Computed values

We ran BLYP on PbMgC2O6 (R-3) and found that its volume is 12.6 Å³ per atom. We ran DFT-PBEsol on CsYSeTe (R3m) and found that its bulk modulus is 33 GPa. We ran Stillinger-Weber (force field) on S4 Te1 Zn5 (I-4m2) and found that its volume is 21.7 Å³ per atom. We ran DD-RSH-CAM on Al1 Ga3 O8 Zn2 (R-3m) (-1.5% biaxial strain in the (0001) plane) and found that its calculated smallest direct gap is 6.787 eV. We ran DFT-HSE06 on Bi1 K1 La1 Rb1 Se4 (P2/m) (remark: doubtful: it includes the strain energy of another functional's geometry) and found that its energy of mixing from Rb2LaBiSe4 and K2LaBiSe4 in the P2/m structure is 5.646 meV/atom. When Cu2 K1 Na1 Se2 (P-3m1) is calculated with r2SCAN+D3(BJ), the calculated band gap is 0.65 eV. When Ge1 Li2 O3 (P212121) is calculated with DFT-HSE06, the density is 3.358 g/cm³, the mean distance to the nearest neighbour is 1.817 Å, the lattice constant a is 4.121 Å, the lattice constant b is 6.523 Å, the lattice constant c is 9.899 Å and the mean distance from Li to its 2 nearest neighbours is 1.988 Å. In the lab, Ge1 Li2 O3 (Cmc21) shows a density of 3.5 g/cm³ (single crystal, 293 K, ultrasonic velocity). We ran DFT-r2SCAN on Al1 Ba2 Si1 Zn2 (P-6m2) and found that its energy of formation is -0.33 eV per atom. When Ag1 Au1 In4 (P4/mmm) (on the lattice of NiAuIn4) is calculated with HSEsol+SOC, the density of states within about 0.2 eV of the Fermi level is 0.307 states/eV per atom. We ran DFT-PBEsol on O4 Ti1 Zn2 (P-3m1) and found that its calculated band gap is 3.03 eV. In experiments on O4 Ti1 Zn2 (cubic inverse spinel, Fd-3m), the optical gap is 3.44 eV (direct Tauc plot, phase assigned within multiphase powder, diffuse reflectance Tauc plot). When Ag1 Sr4 (Pm-3m) is calculated with DFT-HSE06, the bulk modulus is 15 GPa. When Al1 Au2 Ga1 S4 (I-4) is calculated with PET-OMat-S (machine-learned potential), the energy of formation is -0.48 eV per atom. When B1 P1 (P63/mmc) is calculated with PET-OMat-S (machine-learned potential), the energy of formation is 0.81 eV per atom. As measured, B1 P1 (cubic, F-43m) has a formation enthalpy of -29 kcal/mol, or -0.629 eV/atom (295 K, from violet phosphorus). When Hf1 Nb1 Si1 (Ima2) (on the lattice of HfWSi) is calculated with DFT-r2SCAN, the electron-phonon coupling constant λ is 0.370 and the electrons' mean free path at 300 K is 6.094 nm. When Bi2 Li3 Sc1 (P-3m1) (on the lattice of Li3TbBi2) is calculated with DFT-PBEsol, the lowest optical phonon at the zone centre (negative if imaginary) is 63.52 cm⁻¹. When Ru2Ni (P-3m1) (+0.8% biaxial strain in the (0001) plane) is calculated with DFT-r2SCAN, the resistivity at 300 K is 17.3 μΩ cm.